{"compound": "SnCoNb", "space_group": "No. 216", "method": "derived from AMSET without the carriers' screening of phonons (r²SCAN's bands fitted to HSE06's, with spin-orbit coupling), and from the phonons' Boltzmann equation (r²SCAN)", "figure of merit zT at 600 K and optimal hole doping, with κl scaled from its 300 K value": 0.563}